Simulation summary

Compound & Theory & Remark & Top optical phonon [cm⁻¹] \\
\hline
2H-silver & RPBE & without LO-TO splitting & 145 \\